DFT results

Within PW91, the (001) surface of SnSiO4 in P-421m (11.9 Å film) (remark: doubtful: the gap is so narrow that the bands may be crossed or inverted) is found to have a calculated VBM–CBM gap of 0.1 eV.
Within PBEsol, diamond-cubic germanium is found to have a density of states within about 0.4 eV of the Fermi energy of 0.042 states/eV per atom.
Au_{Ni} in Ni (nickel) in Fm-3m, cubic (on 1 of 27 sublattice sites) was studied in LDA, where its substitution energy equals 0.7 eV.
Within LDA, the (100) face of Ni3Sn intermetallic in Pmmn, orthorhombic (6.3 Å slab) (remark: doubtful) is found to have a density of states within about 0.2 eV of the Fermi energy of 1.129 states/eV per atom.